* CdBiO3 (R3): DFT-r2SCAN electrons per atom (filled shells, Bi 6s) 1.4, band centre from the valence band top (filled shells, Bi 6s) -8.96 eV, electrons per atom (filled shells, Bi 6p) 1.2, band centre from the valence band top (filled shells, Bi 6p) -4.16 eV, electrons per atom (filled shells, Cd 4d) 9.9, band centre from the valence band top (filled shells, Cd 4d) -7.03 eV
* BaMgNiH4 (P213): r2SCAN shifted to the HSE06 gap direct absorption at 589 nm 0.00 per μm, efficiency of an ideal solar cell 0.5 μm thick by direct absorption 8.9 %
* Pt6Rh2Ni (C2/m): DFT-r2SCAN states at Fermi level with spin-orbit coupling 1.20 per eV per atom, cohesive energy with spin-orbit coupling 5.15 eV/atom
* Al2Ni2Se5 (P-3m1): r2SCAN+rVV10 mean Bader charge (Ni) 0.70 e, mean Bader charge (Al) 2.20 e, mean Bader charge (Se) -1.16 e
* GdFrGeS4 (P2_12_12_1): r2SCAN+rVV10 volume 28.0 Å³ per atom
* Ca6Si2Bi (Immm): DFT-r2SCAN electrons outside the atoms per formula unit 1.24
* Zn2RhCa8 (C2/m): DFT-r2SCAN volume 30.4 Å³ per atom
* WV3 (P4/mmm): DFT-r2SCAN net moment 0.00 μB per atom